Q: What does r²SCAN give for an O atom (bonded to 2 Ga and 1 Zn at 1.88 to 1.90 Å) in amorphous In-Ga-Zn oxide (In:Ga:Zn = 1:4:1) (defect-free, quenched sample 5) (remark: such values missed their lab check; a learned potential made the glass)?
A: The ¹⁷O quadrupolar coupling constant C_Q is 3.75 MHz and the EFG asymmetry parameter η is 0.22.

Task: estimate the r²SCAN result for an O atom (bonded to 2 In and 2 Zn; to 3 In and 2 Zn without the defect; 2.98 Å from the defect) at an O vacancy (charge 0; the missing O was bonded to 3 In; nearest metals In at 1.7 Å, In at 2.3 Å, In at 2.5 Å, In at 3.0 Å and In at 3.2 Å) in a-InZnO (In:Zn = 2:1) (remark: such values missed their lab check; a learned potential made the glass; the structure isn't a minimum in HSE06).
Answer: ¹⁷O quadrupolar coupling constant C_Q 4.24 MHz and EFG asymmetry parameter η 0.44

Q: What does r²SCAN give for an O atom (bonded to 3 Ga; 3.84 Å from the defect) at an O vacancy (charge 0; the missing O was bonded to 2 Ga and 1 Zn; nearest metals Ga at 1.4 Å, Ga at 1.7 Å, Zn at 2.1 Å, Ga at 3.5 Å and Ga at 3.8 Å) in a-GaZnO (Ga:Zn = 2:1) (remark: such values missed their lab check; a learned potential made the glass)?
A: The ¹⁷O quadrupolar coupling constant C_Q is 6.10 MHz and the EFG asymmetry parameter η is 0.34.

Task: estimate the r²SCAN result for an O atom (bonded to 4 In; 3.56 Å from the defect) at interstitial H (charge -1; as a hydroxyl; nearest metals In at 2.6 Å, In at 2.7 Å, In at 2.8 Å, In at 3.5 Å and In at 3.6 Å) in glassy In₂O₃ (remark: such values missed their lab check; a learned potential made the glass; the structure isn't a minimum in HSE06; it may ionize in a larger cell; metals trap two of the electrons, and in HSE06 such forms are almost never as stable as charge +1; includes a lasting rearrangement of the glass).
Answer: ¹⁷O quadrupolar coupling constant C_Q 2.61 MHz and EFG asymmetry parameter η 0.89